First-principles data

Compound & Space group & System & observed & Theory & Remark & Result \\
\hline
InBi3O6 & R-3 & - & - & r2SCAN & - & compression modulus 69 GPa \\
Y2OS2(011) slab & P2_1/c & - & - & r2SCAN & - & surface energy 0.83 J m⁻² \\
Os2NiO6 & P321 & - & - & r2SCAN & - & average volume per atom 10.2 Å^3/atom \\
Be3Ta2 & Cmcm & - & - & r2SCAN & - & average volume per atom 12.1 Å^3/atom \\
Hf24BAs48 & Pm & no spin & - & r2SCAN & - & formation enthalpy -0.80 eV per atom \\
Ru2VGe & Fm-3m & - & - & r²SCAN+rVV10 & the magnetic order is undecided & total magnetic moment per atom 0.25 μB/atom \\
L12 Pd3Sc(111) slab & Pm-3m & - & - & r2SCAN & - & work function φ 4.39 eV \\
body-centered cubic Y & - & - & - & r²SCAN+rVV10 & - & formation enthalpy 0.14 eV per atom \\
Sc5HfN5 & C2/m & - & - & r2SCAN & - & degree of elongation of the equilibrium particle shape 1.03; flatness of the minimum-surface-energy crystal shape 1.038; Wulff area fraction of the main facet family 35 %; Wulff-shape surface energy Σγ_hkl A_hkl/ΣA_hkl 1.43 J m⁻²; 5 nm particle formation energy -1.805 eV per atom; particle sphericity from the Wulff construction 0.81 \\
In5Te & Cm & - & - & RPBE & - & DFT (RPBE) adsorption energy for H* 0.67 eV; RPBE adsorption energy of OH 0.22 eV \\
RhLa4LiO8 & Cmmm & - & - & r2SCAN & - & calculated bandgap 0.52 eV \\
TiAs(10-10) slab & P6_3/mmc & - & - & RPBE & - & DFT (RPBE) adsorption energy for H* -0.40 eV \\
hematite (Fe2O3) & - & - & bulk modulus 206.6 GPa (adiabatic) & r²SCAN+U & - & compression modulus 215 GPa \\
Sc5Sn3 & P63/mcm & - & - & r2SCAN & - & calculated bandgap 0.00 eV \\
Al2BeSiN4 & I-4 & - & - & HSE06+D3 & - & calculated minimum direct band gap 4.69 eV; crystal density 3.36 g cm⁻³ \\
Bi2SiO5 & Cmc2_1 & - & - & r²SCANh & - & total magnetic moment per atom 0.00 μB/atom \\